First-principles data

According to GGA-PBEsol, rhombohedral Mg3Zn3Se5O (R32, no. 155) (remark: doubtful: the cell and its end members may not have kept one structure) has an energy of mixing from MgZnO2 and MgZnSe2 in the P-6m2 structure of 116.1 meV/atom.
According to PBEsol+D3, rhombohedral Mg3Zn3Se4O2 (R32, no. 155) (remark: doubtful: the cell and its end members may not have kept one structure) has an energy of mixing from MgZnO2 and MgZnSe2 in the P-6m2 structure of 326.4 meV/atom.